DFT results

formula  space group  system  functional  remark  result
Fe3Co2Ni  No. 65  -  r²SCAN+rVV10  -  density of states N(E) averaged over approximately EF ± 0.2 eV 0.776 states/eV per atom; degree of spin polarisation around EF -65.16 %; largest atomic spin magnetic moment 3.041 μB
In4P3As  No. 38  S-for-As substitution (S_As), 1/4 substitution  PBE+D3  -  calculated ε(lowest unoccupied) − ε(highest occupied) 0.000 eV
Al4TeSe2S  P3m1  Bi substituting for Se (site 2 of 2), 1 in 8  PBE+D3(BJ)  -  a-axis length 3.770 angstrom; unit-cell parameter c 16.66 angstrom; mean dopant–neighbour distance over the 3 closest atoms 2.762 angstrom; per-atom volume change ΔV/V0 1.771 %
TaSi3Ge4  No. 215  -  PBE  doubtful  density of states N(E) averaged over approximately EF ± 0.4 eV 0.373 states/eV per atom